Calculated properties

With HSE06 on r2SCAN geometries, we obtain for an H atom (neighbours Ga at 1.60 Å (which has 3 O); nearest O at 2.41 and 2.46 Å) at an O vacancy holding one H (charge -1; as H on metal; the missing O was bonded to 3 Ga; nearest metals Ga at 1.5 Å, Ga at 1.5 Å, Ga at 1.8 Å, Ga at 3.3 Å and Ga at 3.5 Å) in amorphous oxide of Ga and Zn in the atomic ratio 5:1 (remark: such values missed their lab check, which had only other elements; a learned potential made the glass; metals trap two of the electrons) a C_Q(²H) of 0.073 MHz and a η (EFG) of 0.15.
Calculations on an H atom (of a hydroxyl; nearest O at 0.967 and 2.06 Å; its O has Ga at 1.87 Å (which has 4 O), Ga at 1.98 Å (5 O)) at interstitial H (charge +1; as a hydroxyl; nearest metals Ga at 2.4 Å, Ga at 2.4 Å, Ga at 2.8 Å, Ga at 3.0 Å and Ga at 3.3 Å) in amorphous Ga2O3 with DFT (r2SCAN) (remark: such values missed their lab check, which had only other elements; a learned potential made the glass) yield a C_Q(²H) of 0.290 MHz and a η (EFG) of 0.08.
Calculations on an H atom (of a hydroxyl; nearest O at 0.976 and 1.80 Å; its O has In at 2.12 Å (which has 6 O), In at 2.26 Å (6 O)) at interstitial H (charge +1; as a hydroxyl; nearest metals Ga at 2.5 Å, In at 2.6 Å, In at 2.7 Å, In at 2.8 Å and In at 2.8 Å) in amorphous multicomponent oxide with In, Ga and Zn cations in a mole ratio of 3:2:1 with DFT (r2SCAN) (remark: such values missed their lab check, which had only other elements; a learned potential made the glass) yield a C_Q(²H) of 0.253 MHz and a η (EFG) of 0.01.
Calculations on an H atom (neighbours In at 1.99 Å (which has 5 O), In at 2.06 Å (5 O); nearest O at 2.58 and 2.63 Å) at interstitial H (charge -1; as H on metal; nearest metals In at 2.0 Å, In at 2.1 Å, In at 2.8 Å, In at 3.0 Å and Zn at 3.0 Å) in amorphous oxide of In and Zn in the atomic ratio 2:1 with LAK on r2SCAN geometries (remark: such values missed their lab check, which had only other elements; a learned potential made the glass; usually not the lowest form at this charge; includes a lasting rearrangement of the glass) yield a C_Q(²H) of 0.046 MHz and a η (EFG) of 0.08.